DFT results

According to PET-MAD-S 1.6 (machine-learned potential), HfS4Se2TiZr (Cm) (remark: doubtful: it includes the strain energy of another functional's geometry) has an excess enthalpy over a mechanical mixture of Cm Hf<sub>2</sub>TiS<sub>4</sub>Se<sub>2</sub> and Cm Zr<sub>2</sub>TiS<sub>4</sub>Se<sub>2</sub> of -1.767 meV per atom.